DFT results

Rh2NdB2C (I4/mmm, No. 139) by PBEsol+SOC -> N(E) within ~0.2 eV of EF 1.251 states/eV per atom, highest spin moment of any atom 2.835 μB, largest magnitude of the atomic orbital moment μL 2.533 μB
Al2Nb2Ti3 (R-3m, No. 166), neutral antisite niobium on the titanium sublattice (next to 6 Al, 2 Nb and 6 Ti), 28-atom host supercell, chemical potentials taken from the elemental phases by LAK (remark: doubtful: it includes the strain energy of another functional's geometry) -> formation energy E_f 0.14 eV
Au3In (Pmmn) by mBEEF -> computed band gap 0.00 eV
Sn4GeS5Se5, neutral sulfur monovacancy (site 1 of 5) in a sheet, calculated in a cell of 30 atoms by HSE -> computed widest DOS gap near the Fermi level EF 0.335 eV, computed HOMO-LUMO gap 0.000 eV
Ba3Co4Ge4 (I-43m), neutral Co interstitial, 33-atom cell by r²SCAN -> maximum host-atom displacement 0.593 Å
Tl3PO4 (P63, No. 173), tin substituting for phosphorus, sublattice concentration 1/4 by AK13 -> computed widest DOS gap near the Fermi level EF 3.665 eV, computed HOMO-LUMO gap 0.000 eV
Sn6In2CuAu3(10-10) surface (P-3m1, No. 164), 11.4 Å thick film by HISS -> computed band gap 0.00 eV
AuAgCuIn3 (C2/m), neutral Cu vacancy, 36-atom cell by BEEF-vdW -> N(E) within ~0.4 eV of EF 0.346 states/eV per atom
ScYN2 (Cmmm, No. 65), carbon substituting for nitrogen (site 4 of 4), sublattice concentration 1/24 by HSE (remark: doubtful: the k-mesh, or the interpolation on it, may be too coarse) -> computed widest DOS gap near the Fermi level EF 0.682 eV
Al3GaIn2As6 (P1, No. 1) by MN12-SX -> computed widest DOS gap near the Fermi level EF 1.388 eV, computed HOMO-LUMO gap 1.388 eV
Ta5Mo3 (C2/m), (010) surface, 8.0 Å film by HSE (remark: doubtful: it includes the strain energy of another functional's geometry) -> surface energy 3.33 J m⁻²
VSiO3(001) surface (C2/c, No. 15), 7.4 Å thick film by r²SCAN (remark: not the ground state) -> highest spin moment of any atom 2.279 μB
SrPd2SiAs (I4mm), neutral Pd interstitial, 25-atom cell, from the pure elements by r2SCAN+D3(BJ) -> formation energy E_f 1.77 eV
Ta2BSe2, phosphorus substituting for selenium in a sheet, sublattice concentration 1/14 by GGA-PBEsol -> N(E) within ~0.4 eV of EF 0.371 states/eV per atom
YCaS2(110) surface (P4/mmm, No. 123), 8.3 Å thick film by HSE -> computed band gap 0.00 eV
Y2CF2, (11-20) surface slab, ~7 Å thick, indexed on the ordered crystal's axes, outermost Y replaced by Bi by N12 -> electron affinity (EA) 2.53 eV